r2SCAN+rVV10 predicts that a freestanding (110)-oriented monoclinic ZrO2 (P21/c) thin film with a thickness of 8 cation layers (exchange of one O for 2 Cl on both faces, 1 per face per 39 Å² cell) (remark: not checked against measurements; the k-mesh can miss a band edge) has an E_vac − E_VBM averaged over both surfaces of 8.40 eV, a mean of the top- and bottom-surface EAs of 4.55 eV and a computed band-gap energy (counting any surface states) of 3.84 eV. HSE06 on r2SCAN+rVV10 geometries gives an unsupported 2-cation-layer HfO2 (101) slab cleaved from the tetragonal P42/nmc phase (orientation given for a 3.6 × 3.6 × 5.2 Å bulk cell, uncapped film at its equilibrium in-plane lattice constants, areas referred to the as-cut film) (remark: not checked against measurements; the film left that phase as it relaxed, and what it became depends on the search; the k-mesh can miss a band edge) an E_vac − E_VBM averaged over both surfaces of 8.55 eV, a mean of the top- and bottom-surface EAs of 2.18 eV and a computed band-gap energy (counting any surface states) of 6.37 eV. HSE06 on r2SCAN+rVV10 geometries predicts that an unsupported 7-cation-layer Hf0.5Zr0.5O2 (001) slab cleaved from the tetragonal P42/nmc phase (pristine surface, alternating planes of hafnium and zirconium, indexed using lattice parameters 3.6, 3.6 and 5.2 Å) (remark: this method missed its lab check; the k-mesh can miss a band edge) has an ionisation energy from the bulk band edge (mean of both faces) of 8.96 eV. one-shot HSE06 on r2SCAN+rVV10 orbitals and geometries gives a free-standing (-201) film of 6 cation layers cut from θ (C2/m) Al2O3 (indexed on a 11.8 × 2.9 × 5.6 Å cell, bare) (remark: not checked against measurements; the k-mesh can miss a band edge) an E_vac − E_VBM averaged over both surfaces of 8.82 eV, a mean of the top- and bottom-surface EAs of 2.68 eV and a computed band-gap energy (counting any surface states) of 6.14 eV.